Simulation summary

Within DFT (PBEsol), InBAl₂As₄ (Pm) (-1.6% [100] uniaxial strain) (remark: doubtful) is found to have a me* of 0.26 m_e.
Within DFT (PBEsol), KBSi2O6 (P212121) (+3% uniaxial strain along [001], other dimensions held) is found to have a me* of 0.52 m_e.
Sb2S2Te (I41md) was studied in DFT-LDA (remark: doubtful: it relaxed to a cell whose proportions differ from the given one's by over 8%), where its me* equals 0.29 m_e.
SrPbTi₂O₆ (Fm3̄m) was studied in DFT (PBE) (remark: doubtful), where its me* equals 0.63 m_e.